r2SCAN+rVV10 gives body-centered tetragonal In (001) grown on cubic InSb (100) a shortest distance across of 2.91 Å and an interface dipole of -0.897 eV. r2SCAN+rVV10 gives Bi1 Sc1 Zr2 (P4/mmm, #123) a formation energy of -0.32 eV/atom. a dielectric-dependent hybrid with spin–orbit coupling gives β-Al0.25In0.25Ga1.5O3/β-Al1.25In0.25Ga0.5O3 on β-AlIn0.5Ga0.5O3(−201) (remark: this method failed a lab check: barrier for holes) a hole barrier from the first layer into the second of 0.280 eV. r2SCAN+rVV10 gives orthorhombic NiGe (001) grown on fcc Cu (100) a work of separation of 2.70 J/m², a shortest distance across of 2.30 Å and a contact potential of -0.221 eV. r2SCAN+rVV10 predicts that cubic KCl (100) grown on wurtzite-stannite Cu2ZnSiS4 (110), coincidence cell 2 has a work of separation of 0.256 J/m², a shortest distance across of 2.39 Å and an interface dipole of -1.21 eV. r2SCAN+rVV10 with HSE06 band edges predicts that a cubic SrTe (100)/cubic Mg2Sn (110) stack has a valence offset (film less substrate) of -2.00 eV and a conduction offset (film less substrate) of 0.160 eV. HSE06 with spin–orbit coupling predicts that an InGaAs (In content 50%)/In0.125Ga0.875As0.75Sb0.25 heterostructure grown on InP(001) has an electron barrier from the first layer into the second of 0.190 eV, a hole barrier from the first layer into the second of -0.299 eV, a computed first layer's gap of 0.652 eV and a computed second layer's gap of 0.543 eV. r2SCAN+rVV10 predicts that rock-salt LiF (100) grown on tetragonal AlInP2 (001) [zincblende (100)] has a work of separation of 0.399 J/m², a shortest distance across of 2.38 Å and an interface dipole of -1.09 eV.